DFT results

With transition-state theory on r2SCAN+rVV10, we obtain for the reaction H* + H* → H2(g) (recombinative desorption) at the two atoms of one dimer (Ge-H and Ge-H) on otherwise clean Si(001)-2×1, with its top two layers of Ge (2.36 nm² surface cell) (remark: this method missed its lab check on barriers; a higher saddle may lie on the way; other bonds change too; the surface rearranged as it relaxed) a log10 of k in 1/s for the activated step at a temperature of 400 °C of -0.7, a log10 of k in 1/s for the activated step at a temperature of 600 °C of 2.6, a log10 of k in 1/s for the activated step at a temperature of 800 °C of 4.7 and a log10 of k in 1/s for the activated step at a temperature of 1000 °C of 6.1.
Calculations on the reaction CH3* + H* → CH4(g) (recombinative desorption) at two neighbouring rebonded atoms at a step's foot (Si-CH3 and Si-H) on 2×1-reconstructed Si(001) with rebonded SB steps, otherwise Cl-terminated (4.73 nm² surface cell) with transition-state theory on r2SCAN+rVV10 (remark: this method missed its lab check on barriers; a state with two lone dangling bonds may have a lower, spin-polarized form) yield a log10 of k in 1/s for the activated step at a temperature of 400 °C of -8.6, a log10 of k in 1/s for the activated step at a temperature of 600 °C of -3.6, a log10 of k in 1/s for the activated step at a temperature of 800 °C of -0.4 and a log10 of k in 1/s for the activated step at a temperature of 1000 °C of 1.8.
Calculations on the reaction N-Hf(NH2)(NEtMe)2* + NH3 → N-Hf(NH2)2(NEtMe)* + HNEtMe (co-reactant's ligand exchange; following N-H* + Hf(NEtMe)4 → N-Hf(NEtMe)3* + HNEtMe and then N-Hf(NEtMe)3* + NH3 → N-Hf(NH2)(NEtMe)2* + HNEtMe; the grafted Hf is bonded to one NH and one NH2 of the surface) on β-Si3N4(0001) with 6.0 NH2 and 6.0 NH per nm² (1.50 nm² cell) with transition-state theory on r2SCAN+rVV10 (remark: this method missed its lab check on barriers; the products lie above the transition state) yield a log10 of the rate coefficient in s⁻¹ for crossing the barrier out of the adsorbed state at 300 °C of 5.9 and a log10 of the rate coefficient in s⁻¹ for crossing the barrier out of the adsorbed state at 400 °C of 6.9.
Calculations on the etch step (*Ge)3GeH + HF(g) + NH3(g) → (*Ge)3GeF + H2(g) + NH3(g) (HF replacing H, with NH3 as the proton's relay) on Ge(111), with one H on each top Ge atom (1.25 nm² cell) with transition-state theory on RPBE//r2SCAN+rVV10 (remark: r2SCAN+rVV10 missed its lab check on barriers) yield a common logarithm of the rate coefficient in s⁻¹ for crossing the barrier from the adsorbed state at 25 °C of -9.4 and a common logarithm of the rate coefficient in s⁻¹ for crossing the barrier from the adsorbed state at 250 °C of -0.4.
With transition-state theory on rev-vdW-DF2//r2SCAN+rVV10, we obtain for the reaction O-MoCl4* + H2S → O-MoCl3(SH)* + HCl (co-reactant's ligand exchange; following O-H* + MoCl5 → O-MoCl4* + HCl; the grafted Mo is bonded to one O of the surface) on hydroxylated α-cristobalite SiO2(101) with 4.9 single silanols per nm² (1.63 nm² surface cell) (remark: r2SCAN+rVV10 missed its lab check on barriers; the products lie above the transition state) a log10 of the rate coefficient in s⁻¹ for crossing the barrier out of the adsorbed state at 300 °C of 6.8 and a log10 of the rate coefficient in s⁻¹ for crossing the barrier out of the adsorbed state at 400 °C of 7.7.
Calculations on the reaction GeH4(g) → GeH3* + H* (dissociative adsorption) at the two atoms of one dimer (bare Si and bare Si) on clean Si(001)-2×1, with one C atom in the nearest like top site that isn't bonded to the site (2.36 nm² cell) with transition-state theory on r2SCAN+rVV10 (remark: this method missed its lab check on barriers) yield a log10 of the rate coefficient in s⁻¹ for crossing the barrier out of the adsorbed state at 800 °C of 10.9 and a log10 of the rate coefficient in s⁻¹ for crossing the barrier out of the adsorbed state at 1000 °C of 11.1.
Calculations on the reaction CH3* + H* → CH4(g) (recombinative desorption) at two neighbouring top atoms (Ga-CH3 and Ga-H) on GaN(0001) under −3.0% lateral strain with an adlayer of hydrogen outside the reaction site (θ_H = 0.75 ML, cell area 0.99 nm²) with transition-state theory on RPBE//r2SCAN+rVV10 (remark: r2SCAN+rVV10 missed its lab check on barriers) yield a log10 of k in 1/s for the activated step at a temperature of 700 °C of 1.1, a log10 of k in 1/s for the activated step at a temperature of 900 °C of 3.1 and a log10 of k in 1/s for the activated step at a temperature of 1100 °C of 4.5.
With transition-state theory on HSE06-D3(BJ)//r2SCAN+rVV10, we obtain for the ligand transfer O* + SOCl2 → O-SOCl* + Cl*, which hands Cl to a top Ga atom (originally bonded to 3 O) on clean β-Ga2O3(010) surface (1.37 nm² surface cell) (remark: not checked against measurements; a barrierless path may exist; the surface is metastable, as it has a lower form) a log10 of the unimolecular rate constant in s⁻¹ at 150 °C, adsorbed state to transition state of 11.8, a log10 of the unimolecular rate constant in s⁻¹ at 250 °C, adsorbed state to transition state of 11.9 and a log10 of the unimolecular rate constant in s⁻¹ at 350 °C, adsorbed state to transition state of 12.0.
With transition-state theory on r2SCAN+rVV10, we obtain for the reaction O-H* + Sn(NMe2)4 → O-Sn(NMe2)3* + HNMe2 (first ligand exchange) on wurtzite ZnO(0001) with a bridging hydroxyl coverage of 5.6 OH/nm² (1.08 nm² surface cell) (remark: this method missed its lab check on barriers; the polar slab has an unscreened field; the products lie above the transition state) a log10 of the rate coefficient in s⁻¹ for crossing the barrier out of the adsorbed state at 100 °C of 10.5, a log10 of the rate coefficient in s⁻¹ for crossing the barrier out of the adsorbed state at 200 °C of 11.0, a log10 of the rate coefficient in s⁻¹ for crossing the barrier out of the adsorbed state at 300 °C of 11.4 and a log10 of the rate coefficient in s⁻¹ for crossing the barrier out of the adsorbed state at 400 °C of 11.6.